Computed values

We ran r²SCAN on a (112̄0)-oriented surface of Al₅P₃N₂ [R3m] (5.4 Å thick) and found that its theoretical energy band gap is 1.00 eV.
We ran r²SCAN on a slab model of the (100) surface of RuCoGeSi (ca. 14 Å thick, in the ordered crystal's own setting, outermost Ge sites occupied by Pd) and found that its magnetization M is 0.40 μB/atom.